Calculated properties

r2SCAN run on model 3 of the SiO2/Si(001) interface, Si dangling bond (backed by three Si, a centre of the Pb family) near the interface, 0.9 Å into the Si from interface 1, total charge +1, reaction: Si-F → bare Si + F in a nearby bond (remark: one path at one site in one model; more than one step, with one saddle converged; not checked against measurements) finished: relative energy of the transition state, referenced to the neutral passivated site and a Si VBM hole = 3.19 eV